Calculated properties

[ωB97M-V//ωB97X-D3(BJ)] gas-phase reaction e + AsFBr2 → AsBr2 + F⁺ + 2e (remark: not checked against measurements): thermochemical threshold energy at 0 K = 21.84 eV
[ωB97M-V//ωB97X-D3(BJ)] gas-phase dissociative electron attachment e⁻ + InCl2(OPh) → InCl(OPh) + Cl⁻ (remark: not checked against measurements): thermochemical threshold energy at 0 K = 0.11 eV